First-principles data

Sr2CrPd3As4 (strontium chromium palladium arsenide) (space group #115); r²SCAN; shortest Pd–As bond length 2.53 angstrom; shortest Cr–As bond length 2.60 angstrom; shortest Sr–As bond length 3.35 angstrom
MgZr5Ru6 (space group Immm); r²SCAN; elastic modulus c11 295 GPa; elastic modulus c12 105 GPa; elastic modulus c13 152 GPa; elastic modulus c22 339 GPa; elastic modulus c23 111 GPa; elastic modulus c33 295 GPa